Computed values

With PBE, we obtain for CO6SiSn (space group P2) an effective mass of electrons of 0.66 m0.

Calculations on GaInNSb (space group P3m1) (biaxial ε_∥ = +1%, (0001) plane) with PET-OMat-S (machine-learned potential) yield a strain-induced change in total energy of 1.788 meV per atom and an average in-plane normal stress (+ tensile, − compressive) of 1.213 GPa.

Calculations on Ti2TaW3 (space group P3m1) (-0.8% biaxial strain in the (0001) plane) with r2SCAN yield a mean atomic volume of 16.3 Å^3/atom.

Calculations on a two-dimensional (2D) nanosheet of NiPS3 with optB88-vdW (remark: doubtful; without LO-TO splitting) yield a highest phonon wavenumber at q = 0 (without LO–TO splitting) of 512 cm^-1.